Calculated properties

r2SCAN gives In2Ba2Ge2As [C2/m] a reflectance (450 nm) of 48 %, a reflectance (550 nm) of 51 %, a reflectance (633 nm) of 48 % and a reflectance (650 nm) of 48 %.

r2SCAN gives PtCa4 [I4_1/amd] a reflectance (450 nm) of 57 %, a reflectance (550 nm) of 67 %, a reflectance (633 nm) of 74 % and a reflectance (650 nm) of 75 %.